Simulation summary

crystal	space group	case	method	remark	result
rhombohedral Co2PdNi5	R3m	Pt replacing Ni (site 2 of 5), 20% Pt	DFT-PBEsol	-	average DOS within approximately ±0.4 eV of the Fermi level 1.311 states/eV per atom; spin polarisation of the electronic states near the Fermi level -61.57 %; total spin moment per cell 6.456 μB; largest on-site spin moment 1.786 μB
D011 NiAl3	-	-	HISS	-	average DOS within approximately ±0.4 eV of the Fermi level 0.218 states/eV per atom
trigonal Nb2MoSe4Te2	P3m1	-	rVV10	doubtful	average DOS within approximately ±0.4 eV of the Fermi level 0.622 states/eV per atom
tetragonal MgY4Rh5	P4/mmm	neutral vacant Rh site (site 1 of 3), 40-atom cell	DFT-PBEsol	-	average DOS within approximately ±0.4 eV of the Fermi level 0.466 states/eV per atom
NpPd2Si2	I4/mmm	Sb substituting for Si, 1 in 10	DFT (LDA)	not the ground state	average DOS within approximately ±0.4 eV of the Fermi level 1.774 states/eV per atom; spin polarisation of the electronic states near the Fermi level 65.56 %; total spin moment per cell 18.55 μB; largest on-site spin moment 3.469 μB
hexagonal Mg3PtPd2Zn3	P-62m	neutral Zn antisite on the Pd site, 27-atom cell	DFT-PBEsol	-	average DOS within approximately ±0.4 eV of the Fermi level 0.346 states/eV per atom
HfPd9Zn2	P4/mmm	Ga substituting for Zn, 1 in 4	BEEF-vdW	-	average DOS within approximately ±0.4 eV of the Fermi level 0.780 states/eV per atom
cubic Ti8FeCo7	Fd-3m	far pair	r²SCAN+rVV10	-	average DOS within approximately ±0.4 eV of the Fermi level 0.572 states/eV per atom; spin polarisation of the electronic states near the Fermi level 61.17 %; total spin moment per cell 12.4 μB; largest on-site spin moment 1.435 μB
BaAuGe	P63/mmc	-	DFT (r2SCAN)	-	average DOS within approximately ±0.4 eV of the Fermi level 0.690 states/eV per atom
WPd2Ag	P4/mmm	-	DFT (r2SCAN)	-	average DOS within approximately ±0.4 eV of the Fermi level 0.514 states/eV per atom
trigonal ordered Hf1.5Ti0.5CS	P3m1	B replacing C (next to 3 Hf and 3 Ti), 1 in 8	hybrid DFT (HSE06)	-	average DOS within approximately ±0.4 eV of the Fermi level 0.172 states/eV per atom
rhombohedral Bi3Se4	R-3m	Ti replacing Bi (site 1 of 2), 1 in 12	optB88-vdW	-	average DOS within approximately ±0.4 eV of the Fermi level 0.650 states/eV per atom; total spin moment per cell 0.002 μB; largest on-site spin moment 0.001 μB
trigonal ScPd2AgGa2	P-3m1	neutral vacant Pd site, 36-atom cell	r²SCAN+SOC	-	average DOS within approximately ±0.4 eV of the Fermi level 0.438 states/eV per atom
rhombohedral Ag3Ga2Al6	R-3m	-	r²SCAN+SOC	doubtful	average DOS within approximately ±0.4 eV of the Fermi level 0.310 states/eV per atom
C15 PuPt2	-	neutral vacant Pu site, 24-atom cell	GAM	-	average DOS within approximately ±0.4 eV of the Fermi level 2.266 states/eV per atom; spin polarisation of the electronic states near the Fermi level 76.39 %; total spin moment per cell 39.22 μB; largest on-site spin moment 5.498 μB
Cr4GeSe8	F-43m	neutral Se interstitial, 26-atom cell	DFT-PBEsol	-	average DOS within approximately ±0.4 eV of the Fermi level 0.343 states/eV per atom; spin polarisation of the electronic states near the Fermi level 50.46 %; total spin moment per cell 21.15 μB; largest on-site spin moment 2.766 μB